Calculated properties

At the PBEsol level, Si: the Si(001) surface with 3 Al and 1 O added, structure d6a41d shows an energy from the start of 0.07 eV.